Calculated properties

r2SCAN predicts that Ir at the Si position in sinoite (Si$_{2}$ON$_{2}$) (remark: this charge state isn't settled) has a Bader charge of the Ir atom (defect charge -1) of 1.15 e.

r2SCAN+rVV10 predicts that the added Ir atom (originally bonded to 3 Ir) carrying 2 Cl and 1 PMe3 on Ir(111) with a single adatom (1.59 nm^2 surface supercell) (remark: a state may be metastable) has a Bader charge of the Ir atom of 0.14 e, a total Bader charge of the ligands of -0.45 e, an outward displacement of the Ir atom of -0.08 Å, a length of the Ir atom's shortest bond to the surface of 2.48 Å and a number of the Ir atom's remaining bonds to the surface of 3.

r2SCAN predicts that Ir on C's site in C (Fd-3m) has a Bader charge of the Ir atom (defect charge +1) of 0.66 e, a Bader charge of the Ir atom (defect charge 0) of 0.57 e and a Bader charge of the Ir atom (defect charge -1) of 0.51 e.